How well do first-principles methods describe LaAsO4 (P21/c)?

### Formation energy
| source | value | notes |
|---|---|---|
| r2SCAN+rVV10 | -2.544 eV/atom | calculated |
| experiment | -1556.9 kJ/mol, or -2.6894 eV/atom | formation enthalpy, 298 K |